Computed values

According to r2SCAN+U, K2NaMoF6 (Fm-3m, cubic) (remark: the magnetic order is undecided) has a largest local moment of 1.72 Bohr magnetons, a net magnetization of 0.23 T and an energetic preference for ferromagnetism over the lowest-lying alternative ordering of 0.0 meV per magnetic atom.
According to r2SCAN meta-GGA, Zr3Mn4Ge4 (Immm, orthorhombic) has a largest local moment of 3.29 Bohr magnetons, a net magnetization of 0.00 T, a magnitude of the spin polarization at the Fermi level of 0.00 % and an energetic preference for ferromagnetism over the lowest-lying alternative ordering of -79 meV per magnetic atom.
According to r2SCAN+rVV10, MnIr2 (I4/mmm) has a largest local moment of 3.34 Bohr magnetons, a net magnetization of 0.00 T, a magnitude of the spin polarization at the Fermi level of 0.00 % and an energetic preference for ferromagnetism over the lowest-lying alternative ordering of -219 meV per magnetic atom.
According to r2SCAN meta-GGA, Sr6BiO8 (Fm-3m, cubic) (remark: the magnetic order is undecided) has a largest local moment of 0.08 Bohr magnetons, a net magnetization of 0.03 T and a magnitude of the spin polarization at the Fermi level of 49 %.